First-principles data

N dangling bond bonded to three Ga in the SiO2/GaN(1-100) interfacial region, z = 0.9 Å into GaN, with z = 0 at interface 2 by r2SCAN meta-GGA (remark: one site in one model; shallow levels aren't counted) → stable charge state at the VBM of GaN 0.00 e, stable charge state for the Fermi level at the GaN conduction band minimum -1 e